Computed values

Crystal, Symmetry, Method, Rigidity modulus [GPa], Young's modulus E [GPa]
L12 TiCo3, Pm-3m, r2SCAN, 65, 177
MgTi4N5, "Immm, #71", r2SCAN, 201, 482
LaPdPb, "P-62m, #189", r2SCAN, 35, 93
Sr2Au3Hg, "Cm, #8", r2SCAN+rVV10, 20, 55
Bi15Sc16HfS48, "R3, #146", r2SCAN, 27, 71
Ga2HfO5, Cmcm, r2SCAN, 68, 179
Ti2VPd, "P4/mmm, #123", r2SCAN, 53, 141
ScNiGa, Pnma, r2SCAN, 32, 89
Li4CuAgGe2, "R-3m, #166", r2SCAN+rVV10, 40, 97
magnesium carbodiimide (MgCN2), "I-42d, #122", r2SCAN, 17, 48
Ti2NbSn, "Fm-3m, #225", PBEsol, 43, 118
Li2ZrN2, P-3m1, LDA, 128, 300
Ba5In2Bi6, "Pbam, #55", r2SCAN+rVV10, 18, 46
MgAg3Al, "P4/mmm, #123", r2SCAN, 30, 81
YAgBi2, "P4/nmm, #129", r2SCAN+rVV10, 26, 68
Sb2Se2S, "Pnma, #62", r2SCAN+rVV10, 14, 34
TaMn3, "P3m1, #156", r2SCAN, 103, 234
Ca3V5O12, "R-3c, #167", r2SCAN+U, 62, 162
Ca4TiSn3Si4O20, "P-1, #2", r2SCAN+rVV10, 60, 157
DyPt2In, "P63/mmc, #194", r2SCAN, 41, 113
Ti6CN3, "P21/m, #11", r2SCAN, 121, 306
AcN2, "C2/c, #15", r2SCAN, 43, 113
Sc5SiTe5, C2/m, r2SCAN+rVV10, 40, 99
Y2MoO6, "P212121, #19", r2SCAN, 51, 136
TbNiGe2, "Cmcm, #63", r2SCAN, 48, 125
RuGe2, Cmce, r2SCAN, 73, 188
Cs2Cd3Te4, Ibam, PBEsol, 9, 23
LiNi4Zn3, Pmmm, r2SCAN, 52, 139
ordered Ga0.875Al0.125Sb, "F-43m, #216", r2SCAN+rVV10, 34, 86
W3B2, Fddd, r2SCAN, 209, 519
Zn4B6O12Se, "I-43m, #217", r2SCAN+rVV10, 88, 230
Y2Si3, "Imm2, #44", r2SCAN, 46, 117